Simulation summary

We ran r2SCAN+rVV10 on BiSn2In (space group No. 122) and found that its mean atomic volume is 37 Å³ per atom.